| crystal | space group | system | theory | remark | energy of substitution [eV] |
|---|---|---|---|---|---|
| α-SnS | Pnma | Co substituting for Sn, 1 in 16 | AM05 | doubtful: it includes the strain energy of another functional's geometry | 2.3 |
| Ta2Hf2Se7Te | #6 | Cl_Se defect (site 5 of 7), 1 out of 14 | rVV10 | - | -0.7 |
| titanium lead oxide (Ti6Pb2O) | #164 | Bi_Pb defect, 1 out of 6 | PBEsol | - | -0.1 |
| intermetallic ZrAg2 | #139 | Ta_Zr defect, 1 out of 9 | MACE-MPA-0 (machine-learned potential) | - | 1.7 |
| tantalum boride (Ta3B2) | #127 | Ir_Ta defect (6-fold site), 1 out of 18 | r²SCAN | - | 1.8 |
| barium iridium nickel silicide (BaIrNiSi2) | #119 | Ru_Ir defect, 1 out of 5 | PET-OMat-S (machine-learned potential) | - | 0.4 |
| scheelite-type HfGeO4 | - | Au_Ge defect, 1 out of 4 | rev-vdW-DF2 | doubtful: it includes the strain energy of another functional's geometry | 6.9 |
| sodium tin fluoride (Na2SnF6) | #162 | Cl_F defect, 1 out of 36 | HSE06 | - | 2.5 |
| CuAl2-type Ta2Ni | I4/mcm | Ag substituting for Ni, 1 in 8 | HSE06 | doubtful: it includes the strain energy of another functional's geometry | 2.5 |
| HgAg2GeSTe3 | #8 | Se_S defect, 1 out of 4 | PET-OMat-S (machine-learned potential) | - | 0.0 |
| titanium silicide (TiSi2) | #153 | Li_Si defect, 1 out of 18 | PBEsol | - | 2.0 |
| intermetallic ZrAuAl2 | #123 | Pt_Au defect, 1 out of 8 | r²SCAN | - | -1.0 |
| intermetallic Sc3Pd4Ag | #166 | Ni_Pd defect (next to 3 Ag, 6 Pd and 5 Sc), 1 out of 16 | PBEsol | - | 0.8 |
| Sb2Se2Te | R-3m | Pd substituting for Sb, 1 in 14 | rVV10 | doubtful | 0.4 |
| fergusonite NbYO4 | #15 | Br_O defect (4-fold site), 1 out of 16 | PBEsol | - | 5.4 |
| intermetallic Ta6Mo | #166 | Zr_Ta defect (next to 3 Mo and 11 Ta), 1 out of 24 | HSE06 | - | 0.6 |
| yttrium platinum nickel germanide (Y2Pt3NiGe4) | #21 | Al_Ge defect (site 2 of 3), 1 out of 12 | WC | doubtful: it includes the strain energy of another functional's geometry | -0.8 |
| palladium selenide (Pd2Se3) | #167 | S_Se defect, 1 out of 24 | PBEsol | - | 0.1 |
| Sr3Ni4Sb4 | I-42m | La substituting for Sr, 1 in 9 | r2SCAN+rVV10 | - | -0.3 |
| intermetallic La2Zn3Ga4Sn | #21 | Li_Ga defect (site 2 of 3), 1 out of 12 | r²SCAN | - | 0.3 |
| intermetallic V7Rh | #139 | Cr_V defect (next to 1 Rh and 13 V), 1 out of 28 | PET-OMat-S (machine-learned potential) | - | 0.0 |
| Y2S2Se | Immm | As substituting for S, 1 in 14 | HSE06 | doubtful: it includes the strain energy of another functional's geometry | 3.3 |
| Mn5Si3-type Zr5Si3 | #193 | In_Zr defect (15-fold site), 1 out of 20 | PET-MAD-S 1.6 (machine-learned potential) | - | 1.6 |
| HgCd5S3Se3 | #8 | Ga_Cd defect (site 1 of 5), 1 out of 15 | HSE06 | - | 0.8 |
| In2La6CO | #225 | Zn_In defect, 1 out of 8 | MACE-MPA-0 (machine-learned potential) | - | 1.1 |
| rocksalt InAs | #225 | Ge_In defect, 1 out of 16 | HSE06 | doubtful | 0.5 |
| intermetallic Ta4W3 | #166 | Zr_Ta defect (next to 4 Ta and 4 W), 1 out of 16 | LDA | doubtful: it includes the strain energy of another functional's geometry | 0.7 |
| palladium chromium telluride (PdCr2Te4) | #141 | Pb_Cr defect, 1 out of 8 | PBEsol | - | 0.4 |
| InNb4C2P | #187 | S_P defect, 1 out of 4 | PBEsol | - | -0.2 |
| Mo3TiS5Se3 | #8 | Sb_Mo defect (site 3 of 3), 1 out of 6 | vdW-DF3-opt2 | doubtful: it includes the strain energy of another functional's geometry | 3.9 |
| cubic TaKO3 | - | Ga_Ta defect, 1 out of 8 | r²SCAN | - | 8.8 |
| CuNO3 | #167 | P_N defect, 1 out of 8 | HSE06 | doubtful: it includes the strain energy of another functional's geometry | -5.6 |